{"compound": "Zn2MoO4(SeO3)", "space_group": "P2_1, no. 4", "method": "PBE+D3", "remark": "D3 may have made this false", "a [Å]": 5.162, "b-axis length [Å]": 8.381, "unit cell dimension c [Å]": 7.275, "β angle [degrees]": 99.33}